Task: estimate the PET-MAD-S 1.6 (machine-learned potential) result for MgSiAs2O8 in Amm2 (+1% uniaxial strain along [010]).
Answer: energy relative to the unstrained cell 0.926 meV/atom and uniaxial stress, positive in tension 2.695 GPa

Q: What does GFN1-xTB (tight binding) give for cubic CN3Ti4 in Pm-3m, No. 221 (-1% uniaxial strain along [110])?
A: The energy relative to the unstrained cell is 0.740 meV/atom and the uniaxial stress, positive in tension is -3.101 GPa.

Task: estimate the GFN1-xTB (tight binding) result for rhombohedral Co3GeNiSi3 in R3, No. 146 (+2.25% shear strain between [11-20] and [1-100]).
Answer: energy relative to the unstrained cell 1.255 meV/atom and shear stress 1.486 GPa

Q: What does DFT (PBEsol) give for orthorhombic BaH2 in Pnma, No. 62 (+2.4% uniaxial strain along [100], other dimensions held)?
A: The energy relative to the unstrained cell is 1.066 meV/atom and the uniaxial stress, positive in tension is 1.023 GPa.

Task: estimate the PET-OMat-S+D3(BJ) (machine-learned potential) result for monoclinic ordered W0.5Mo0.5S0.25Se1.75 in Pm, No. 6 (+4.5% biaxial strain in the (001) plane, other dimensions held).
Answer: energy relative to the unstrained cell 52.73 meV/atom and mean in-plane stress, positive in tension 8.828 GPa

Task: estimate the PET-OMat-S (machine-learned potential) result for trigonal Al2O6ScY in P-3m1, No. 164 (+1% biaxial strain in the (10-10) plane, other dimensions held).
Answer: energy relative to the unstrained cell 2.914 meV/atom and mean in-plane stress, positive in tension 4.020 GPa

Q: What does PBEsol+SOC give for a two-dimensional structure of SSeW (+3.2% biaxial strain in its plane)?
A: The energy relative to the unstrained cell is 29.16 meV/atom and the mean in-plane stress, positive in tension is 4.681 N/m.

Q: What does CHGNet 0.3.0 (machine-learned potential) give for a two-dimensional structure of ordered MoS0.5Se1.5 (+2.25% biaxial strain in its plane)?
A: The energy relative to the unstrained cell is 12.40 meV/atom and the mean in-plane stress, positive in tension is 2.644 N/m.

Task: estimate the SCAN result for rhombohedral AlLa2O6Sc in R-3, No. 148 (-1.6% biaxial strain in the (0001) plane).
Answer: energy relative to the unstrained cell 8.087 meV/atom and mean in-plane stress, positive in tension -6.534 GPa

Q: What does PET-OMat-S (machine-learned potential) give for tetragonal CeGa2Pd2 in P4/nmm, No. 129 (-0.75% biaxial strain in the (110) plane)?
A: The energy relative to the unstrained cell is 0.081 meV/atom and the mean in-plane stress, positive in tension is -0.108 GPa.

Q: What does EAM (force field) give for Fe4Ni in Fmmm (-1.5% biaxial strain in the (001) plane)?
A: The energy relative to the unstrained cell is 6.031 meV/atom and the mean in-plane stress, positive in tension is -5.656 GPa.

Task: estimate the DFT (PBEsol) result for triclinic ordered Sn0.5Si0.25Ge0.25O2 in P1, No. 1 (+1.6% biaxial strain in the (010) plane, other dimensions held).
Answer: energy relative to the unstrained cell 1.564 meV/atom and mean in-plane stress, positive in tension 0.863 GPa

Q: What does DFT (PBE) give for In2PAs in Cm (+2% uniaxial strain along [100])?
A: The energy relative to the unstrained cell is 2.564 meV/atom and the uniaxial stress, positive in tension is 1.487 GPa.

Task: estimate the PET-OMat-S (machine-learned potential) result for cubic CSi7 in P-43m, No. 215 (+5.4% shear strain between [110] and [001]).
Answer: energy relative to the unstrained cell 11.97 meV/atom and shear stress 3.978 GPa

Q: What does DFT (PBE) give for monoclinic BiGaO3 in C2/m, No. 12 (+1.6% uniaxial strain along [001], other dimensions held)?
A: The energy relative to the unstrained cell is 1.859 meV/atom and the uniaxial stress, positive in tension is 3.017 GPa.

Task: estimate the MACE-MPA-0 (machine-learned potential) result for tetragonal GdLiOS in P4/nmm, No. 129 (-0.5% biaxial strain in the (001) plane).
Answer: energy relative to the unstrained cell 0.459 meV/atom and mean in-plane stress, positive in tension -0.907 GPa

Task: estimate the PET-MAD-S 1.6 (machine-learned potential) result for SnSi2 in I-4m2 (+1.6% biaxial strain in the (110) plane).
Answer: energy relative to the unstrained cell 4.005 meV/atom and mean in-plane stress, positive in tension 1.606 GPa

Q: What does DFT (PBEsol) give for monoclinic ordered GeSe0.5Te0.5 in Cm, No. 8 (-2% biaxial strain in the (010) plane)?
A: The energy relative to the unstrained cell is 6.673 meV/atom and the mean in-plane stress, positive in tension is -2.271 GPa.

Task: estimate the PET-OMat-S+D3(BJ) (machine-learned potential) result for monoclinic SSeSn in Cm, No. 8 (+1.6% biaxial strain in the (001) plane, other dimensions held).
Answer: energy relative to the unstrained cell 5.490 meV/atom and mean in-plane stress, positive in tension 2.157 GPa

Task: estimate the PET-OMat-S (machine-learned potential) result for hexagonal ordered Ta0.5Nb0.5C in P-6m2, No. 187 (+4.5% shear strain between [11-20] and [1-100]).
Answer: energy relative to the unstrained cell 9.315 meV/atom and shear stress 5.791 GPa

Q: What does PET-OMat-S (machine-learned potential) give for MgZn2Te3 in P3m1 (+1.6% biaxial strain in the (11-20) plane)?
A: The energy relative to the unstrained cell is 3.582 meV/atom and the mean in-plane stress, positive in tension is 1.133 GPa.

Q: What does PET-OMat-S (machine-learned potential) give for cubic Ag2O in Pn-3m (-1.5% biaxial strain in the (001) plane)?
A: The energy relative to the unstrained cell is -0.122 meV/atom and the mean in-plane stress, positive in tension is -0.052 GPa.

Task: estimate the MACE-MPA-0+D3(BJ) (machine-learned potential) result for wolframite-type MgO4W (-2% biaxial strain in the (010) plane).
Answer: energy relative to the unstrained cell 7.294 meV/atom and mean in-plane stress, positive in tension -5.303 GPa

Task: estimate the PET-OMat-S (machine-learned potential) result for cubic CSn7 in P-43m, No. 215 (-3% biaxial strain in the (001) plane).
Answer: energy relative to the unstrained cell 8.191 meV/atom and mean in-plane stress, positive in tension -1.362 GPa